{"compound": "tetragonal InNi2Pt3", "space_group": "P4/mmm", "method": "LDA", "remark": "doubtful", "E_f [eV atom⁻¹]": -0.15}
{"compound": "tetragonal AgCu2Ga", "space_group": "P4/mmm", "system": "in the RhCu2Ga lattice", "method": "r2SCAN-L", "density of states N(E) averaged over approximately E_F ± 0.2 eV [states/eV per atom]": 0.279, "mean Fermi velocity ⟨v_F⟩ [10⁵ m/s]": 10.91}
{"compound": "tetragonal Ag2CdS4Zr", "space_group": "I-4", "method": "r2SCAN", "lowest ω_opt(Γ) (< 0 if imaginary) [1/cm]": 29.01}
{"compound": "orthorhombic CuFr2Li2Po4Zn", "space_group": "C222", "method": "PBEsol", "E_f [eV atom⁻¹]": -0.55}
{"compound": "orthorhombic NbPt", "space_group": "Amm2", "system": "uniaxially strained by +0.5% along [001]", "method": "r2SCAN+SOC", "volume per atom [Å³/atom]": 16.6}
{"compound": "monoclinic BeHgS3Te2Zn3", "space_group": "Cm", "method": "r2SCANh", "volume per atom [Å³/atom]": 22.8}
{"compound": "rhombohedral AgI3Mg", "space_group": "R-3", "method": "r2SCAN", "remark": "without LO-TO splitting", "ω_max(Γ) [1/cm]": 229}
{"compound": "orthorhombic Al5As5InP", "space_group": "Pmm2", "system": "at 4 gigapascals", "method": "LDA", "theoretical E_g [eV]": 1.13}
{"compound": "orthorhombic MnNiO2", "space_group": "Cmmm", "method": "N12", "volume per atom [Å³/atom]": 9.2}
{"compound": "orthorhombic Cu3Ni", "space_group": "Pmmm", "method": "PBEsol", "volume per atom [Å³/atom]": 11.1}
{"compound": "rhombohedral Br6CuHfLi", "space_group": "R3", "method": "SevenNet-0 (machine-learned potential)", "G_VRH [GPa]": 2.86, "Young's modulus (Voigt–Reuss–Hill average) [GPa]": 7.51, "Γ-point frequency of the computational cell's topmost phonon branch [1/cm]": 206.3, "ν_H": 0.313}
{"compound": "hexagonal Ga3Ti4", "space_group": "P6/mmm", "method": "HSE06", "lowest ω_opt(Γ) (< 0 if imaginary) [1/cm]": 128.2}
{"compound": "rhombohedral Al2BiNaO6", "space_group": "R3", "method": "HSE06", "theoretical E_g [eV]": 2.20}
{"compound": "cubic FeSc", "space_group": "Pm-3m", "method": "r2SCAN", "density of states N(E) averaged over approximately E_F ± 0.2 eV [states/eV per atom]": 1.485, "mean Fermi velocity ⟨v_F⟩ [10⁵ m/s]": 3.007, "spin polarisation of the electronic states near the Fermi level [%]": -65.27, "maximum local spin moment [μ_B]": 2.645}
{"compound": "orthorhombic SiV5", "space_group": "Cmmm", "system": "at 4.5 gigapascals", "method": "LDA", "density of states N(E) averaged over approximately E_F ± 0.2 eV [states/eV per atom]": 0.986}
{"compound": "D03 Mg3Nd", "method": "SOGGA", "magnetization M [μB/atom]": 0.91}